Simulation summary

| Crystal | Symmetry | System | Theory | Remark | Result |
|---|---|---|---|---|---|
| monoclinic (P21/c) HfO2 with Zr on 50% of the cation sites, with the dopants filling adjacent cation planes in turn, normal to the polar phase's c axis | - | stress-free, Hf16Zr16O64 cell | LDA | not checked against measurements | energy referenced to the polar Pca21 structure -44.4 meV per formula unit |
| clean ruthenium (0001) surface | - | reaction HfCl4 → HfCl3* + Cl* at a full inhibitor layer of thiophene (bound by thiophene → C4H4S*; 2.5 per nm²), lateral cell area: 1.57 nm² | optB88-vdW//r²SCAN+rVV10 | not checked against measurements | ΔE_rxn (separated reactants → adsorbed products) -0.80 eV |
| amorphous In-Zn oxide (In:Zn = 1:1) | - | O atom (bonded to 3 In and 1 Zn; 3.05 Å from the defect) at an O vacancy holding one H (charge +1; as H on metal; the missing O was bonded to 1 In and 3 Zn; nearest metals Zn at 1.9 Å, Zn at 2.0 Å, Zn at 2.1 Å, Zn at 2.7 Å and In at 3.0 Å) | HSE06 on r²SCAN geometries | such values missed their lab check; a learned potential made the glass; includes a lasting rearrangement of the glass; the sign means little, as η is near 1 | ¹⁷O quadrupolar coupling constant C_Q -2.24 MHz |
| amorphous Al2O3 with 7.2 OH per nm² | - | trimethylgallium adsorbed on a full inhibitor layer of aniline (bound by aniline + OH* → C6H6N* + H2O; 4.5 per nm²), less one molecule per cell,, 1.11 nm² cell, gas at 10 Pa | transition-state theory on rev-vdW-DF2//r²SCAN+rVV10 | not checked against measurements; one patch of a glass that a learned potential made; the slab has a lower form; with estimated vibrations | log10 θ_mol,eq (fractional, non-reactive) at 250 °C -5.4 |
| ZnGaInO4 | P2/m, #10 | Li–Sn defect pair (LiZn–SnGa), no cation disorder, lowest-energy defect geometry at each charge | HSEsol | the supercell may bias an open shell's anisotropy; not checked against measurements | ∂E^f/∂ε_biax, (001) plane, tensile ε > 0, q = +1, E_F = VBM -25 meV/%; rate of change of formation energy with axial tensile strain, stress applied along [100] only, charge +1, electron chemical potential at the valence band maximum -13 meV/% |
| wurtzite BeO | P63mc | Mg on Be's site, charge -2 | r²SCAN + T-matrix | not checked against measurements; the defect's scattering is probably a little low; a weak resonance can come from the cell's size | resonant frequency of phonon–defect scattering 3.4 THz |
| the reaction CH3NHCH2* → CH3NHCH* + H* on Si-terminated CoSi2(111) | - | - | RPBE//rev-vdW-DF2 | - | activation energy from the adsorbed reactant 0.47 eV |
| free boron atom | - | lowest unrestricted SCF solution found | scalar-relativistic r²SCAN | - | net number of unpaired spins 1; highest occupied orbital energy -4.58 eV |
| iPrOH adsorbed on TiN(111), with a full layer of NH in the places of the next N | - | adsorbed as the whole molecule, 1.08 per square nanometre | vdW-DF2 | not checked against measurements; an idealized termination | adsorption energy, defined as E(adsorbate/surface) − E(surface) − E(free adsorbate) -0.40 eV |
| W | Im-3m, #229 | substrate-free layer, 1.79 nm thick, parallel to the (110) plane, 8-layer slab | r²SCAN | not checked against measurements | excess energy with respect to bulk at 0 K 0.392 eV atom⁻¹; effective surface energy γ_eff at 0 K (excess energy per nominal area) 3.53 J/m² |
| 4H-SiC | - | Bi–vacancy pair moving on the Si sublattice, path: the lowest for long-range travel within one plane, charge +1 | PBEsol | a rival form or path lies close; not checked against measurements | ΔV_m (> 0 if the migration barrier rises under compression) 10.8 Å^3 |
| dehydrated amorphous SiO2 with 1.4 free OH groups per nm² and strained, exposed Si atoms | - | reaction MoCl5 → MoCl4* + Cl* at a full inhibitor layer of aniline (bound by aniline → C6H6N* + H*; 1.4 per nm²), lateral cell area: 1.45 nm² | r²SCAN+rVV10 | one patch of a glass that a learned potential made; the slab has a lower form | Mo–O distance between the reacting atoms in the transition state 2.02 Å; Cl–Si distance between the reacting atoms in the transition state 2.25 Å; Mo–Cl distance between the reacting atoms in the transition state 2.57 Å; O–Si distance between the reacting atoms in the transition state 2.25 Å |
| one hydrogen atom on defect-free free-standing hexagonal bilayer SiO2 | - | - | r²SCAN+rVV10 | r2SCAN+rVV10 missed the one such barrier measured | energy barrier for passing through the sheet from the landing site 0.03 eV; E(TS) − E(sheet) − E(free atom) for passage through the sheet -0.05 eV; barrier to pass through the sheet from its deepest site 0.15 eV; energy relative to ½ H2 (at the transition state for passing through) 2.28 eV |
| Ta2B | I4/mcm | r2SCAN structure | PBEsol + Boltzmann transport with a constant mean free path | the same calculation in r2SCAN missed its lab check; the lattice has imaginary phonons at 295 K in one or more functionals; so anisotropic that a polycrystal's value can lie far from the mean | low-field ordinary Hall constant at 295 K for a field applied along the a direction (positive if hole-like) -1.60 ×10⁻¹⁰ m³/C; ordinary weak-field Hall coefficient at 295 K with the field along the c axis (negative for electron-like carriers) -0.132 ×10⁻¹⁰ m³/C; orientationally averaged weak-field ordinary Hall coefficient at 295 K -1.11 ×10⁻¹⁰ m³/C |
| clean NiAl(110) | - | O atom (in C2H3O; bonded to C, and to Al of the surface; accepting an H bond from O) of reacted acetic acid (split into C2H3O (on Al and Ni) and OH (on Al and Ni)), at a coverage of 1.08/nm² | r²SCAN on r²SCAN+rVV10 geometries | other products may be lower | O Bader charge (ground state) -1.34 e; O Bader charge (core-hole state, incl. hole charge) -0.84 e; adsorbate Bader electron gain in the core-hole state (overstates charge transfer) 0.79 |
| isolated Au adatom on an unsupported 1T-ZrS2 monolayer | - | - | HSE06 | a shallow level, mostly set by the cell's size; depends on the cell's size; such values missed their lab check | (+1/0) charge transition level above the VBM 1.80 eV; (+1/0) charge transition level below the CBM 0.26 eV; (+1/0) transition level referenced to vacuum -5.31 eV |
| perovskite CaZrO3 | - | (110) film at -2% biaxial strain, space group Pnma, pseudocubic axes a ≤ b, single domain at 0 K and fixed strain | LDA | not checked against measurements | out-of-plane ε_r between E = −1 and +1 MV/cm 27.8; induced OOP polarization at a bias field of 1 MV/cm 2.37 μC/cm2; energy-storage density W at 1 MV/cm normal to the film 1.18 J/cm³ |
| BH2N(C(CH3)(NCH3))(CH3)/Ir(111) | - | - | r²SCAN+rVV10//rev-vdW-DF2 | the same calculation in rev-vdW-DF2 missed its lab check; a bond is so stretched that an adsorbate may be little more than its pieces; some starts fell apart, so it may be short-lived | energy of adsorption (negative = exothermic) -3.53 eV; formation energy relative to BH3(g), NH3(g), CH4(g) and H2(g) 0.25 eV |
| the Σ5 (210)[001] symmetric tilt grain boundary in fcc Cu | - | pulled along its normal at 0 K with the lateral lattice held, 30-site bicrystal 3.6 Å across at its narrowest with boundaries 12 Å apart, 450 eV cutoff, strain counted from the clean bicrystal's length, tension positive | r²SCAN | - | normal stress σ at a strain of 16.5% 18.8 GPa; normal stress σ at a strain of 17.25% 19.2 GPa |
| an intermediate of the gas-phase ligand exchange Hf(N(CH3)2)4 + AlH3 → HfH(N(CH3)2)3 + AlH2(N(CH3)2) | - | singlet, with both the old and the new bonds | ωB97X-D3(BJ) | - | entropy minus the summed entropies of the isolated reactants, all at 1 bar and 298 K -174.1 J/(mol K); d(Hf–Al) of the additional bond between the reactants 3.00 Å; Hf–Al Mayer BO (additional inter-reactant bond) 0.23; overall charge on the first reactant's atoms by Hirshfeld (stockholder) partitioning 0.17 e |
| Sb in place of one Ir atom 0.8 Å below the Si-terminated IrSi(011) surface | - | axes b < a < c, Sb relaxes off the site | r²SCAN+rVV10 on rescaled rev-vdW-DF2 geometries | the same calculation in rev-vdW-DF2 missed its lab check on pure metals; metastable, as the impurity lies lower away from the site; reference state: a whole plane shifted sideways, so it may depend on the slab's size; reference state: metastable, as a structure with a displaced host atom lies lower | solute segregation energy (zero at the corresponding site 3.5 Å deep, negative where this site is more stable) -2.18 eV |
| scandium-doped Hf0.5Zr0.5O2 in the polar Pca2_1 phase, Sc on 6.25% of cation sites with compensating V_O on 1.56% of O sites | - | (111) epitaxial film, biaxial strain of -1%, alloy modelled by one Hf15Zr15Sc2O63 SQS, spatially uniform switching via a tetragonal structure | LDA | not checked against measurements | ferroelectric switching barrier 40.5 meV per formula unit; E_reversed − E_initial (dopants fixed in place) 4.9 meV per formula unit; spontaneous polarisation along c, taken as half the switched charge 54.2 μC/cm2 |
| bare, unpassivated (001) surface of the C54 polymorph of TiSi2 | - | surface Ti atom (bonded to 7 Si, and to Cl of the adsorbate; 0.1 Å above the adsorbate-free surface's top heavy atom) beside intact adsorbed AlCl3, at a coverage of 0.64/nm² | PBEsol ΔSCF on r²SCAN+rVV10 geometries | its lab check passed, but had no case like this; the thin slab distorts; the surface is metastable, as it has a lower form; its calibration, in a metal, may not carry over; at best metastable, as a reacted form is lower; a bond of the surface opens | Ti 2p3/2 XPS peak position on a Fermi-referenced binding-energy scale calibrated with one measured line 453.99 eV |
| manganese-doped Hf0.5Zr0.5O2 in the polar Pca2_1 phase, Mn on 6.25% of cation sites with compensating V_O on 3.12% of O sites | - | zero stress, single Hf15Zr15Mn2O62 SQS, lowest-energy unconstrained switching path found, 32 f.u. reversed | HSE06 on r²SCAN+rVV10 geometries | not checked against measurements | ferroelectric switching barrier 41.7 meV per formula unit |
| CN-covered Mo/Si-terminated tetragonal MoSi2(110) | - | simulation cell of 1.25 nm² in the surface plane | optB88-vdW//rev-vdW-DF2 | not checked against measurements; at best metastable in rev-vdW-DF2; a forced packing, past saturation | average formation energy per adsorbate at a coverage of 16.8 nm⁻², relative to gas-phase CH4, NH3 and H2 4.17 eV |
| CH3C adlayer on the Mo(321) surface | - | simulation cell of 1.11 nm² in the surface plane | rev-vdW-DF2 | - | surface work function at 5.4 adsorbates/nm² 3.61 eV; average QTAIM (Bader) charge per adsorbate at 5.4 nm⁻² -0.97 e; surface work function at 7.2 adsorbates/nm² 3.48 eV; average QTAIM (Bader) charge per adsorbate at 7.2 nm⁻² -0.94 e; surface work function at 9.0 adsorbates/nm² 3.36 eV; average QTAIM (Bader) charge per adsorbate at 9.0 nm⁻² -0.91 e |
| SiGe | F-43m | recoiling Ge atom, bonded to 4 Si, 144-atom cell at 0 K, kicked along [-0.08 -1 -0.75], 33° from pointing at a bonded neighbour, on a line that passes 0.6 Å from the Ge atom 3.9 Å ahead, one trajectory after a recoil of 17.2 eV | r²SCAN | not checked against measurements | stored energy of the relaxed damage 3.00 eV |
| HfZrO4 | Cmmm | interstitial As | r²SCAN with HSE06 band edges | a lower state may be missing; the carriers may be the host's own; a charge may not be stable; the host's gap may be too narrow; the carriers probably lie mostly on the host's atoms | (-4/-5) charge transition level above the VBM 4.91 eV; (-4/-5) charge transition level below the CBM 0.38 eV |
| GaTa4Se8 | F-43m | r2SCAN structure | HSE06 | - | ballistic conductance per unit area across the (001) plane 0.166 ×10¹⁵ S/m²; ballistic conductance per unit area across the (110) plane 0.158 ×10¹⁵ S/m²; ballistic conductance per unit area across the (111) plane 0.152 ×10¹⁵ S/m² |
| diamond cubic Si | Fd-3m | Pt on Si's site next to interstitial Na, net spin 0 μB at charge +1 and 1 μB at charge 0 | DD-r²SCAN | the spin is unsure; the carrier changes its orbital on the way; from an extrapolated curve; such barriers missed their lab check, and real ones can be far lower | classical electron capture barrier at charge +1 from the configuration coordinate diagram 0.63 eV |
| antipolar orthorhombic (Pbca) HfO2 with Ga on 12.5% of the cation sites and Ta on 12.5% of the cation sites | - | stress-free, one quasi-random Hf24Ga4Ta4O64 cell | PBEsol | not checked against measurements | pseudocubic short-axis length 4.946 Å; intermediate pseudocubic lattice parameter 5.010 Å; longest pseudocubic lattice parameter 5.171 Å |
| aluminum-doped ZrO2 in the polar Pca2_1 phase, Al on 6.25% of cation sites with compensating V_O on 1.56% of O sites | - | (001) film, -3% epitaxial strain, one Zr30Al2O63 SQS supercell | LDA | not checked against measurements | lattice constant a 5.034 Å; b 4.850 Å; c-axis length 5.124 Å |